Crystal  Space group  Case  Theory  Remark  Result
CdMg4SeTe4  Imm2  -  DFT-HSE06  -  volume 32.6 Å³ per atom
BaLuAgS3  Cmcm  -0.5% biaxial strain in the (001) plane  DFT-PBEsol  -  computed band gap 1.43 eV
Mn3Se4  P6_3/m  no spin  SCAN  doubtful: it includes the strain energy of another functional's geometry  energy relative to the ferromagnetic start 1359 meV per Mn atom
SiGe  P-6m2  -  DFT-HSE06  -  lowest optical phonon at the zone centre (negative if imaginary) 68.60 cm⁻¹